Ni substituting for Al at the Σ3 (111)[1-10] symmetric tilt grain boundary in CsCl-type RhAl, one solute atom per 0.61 nm² by r²SCAN (remark: not checked against measurements) -> ΔE_seg for the lowest-energy segregation site, bulk RhAl substitutional reference (negative = attractive) -0.29 eV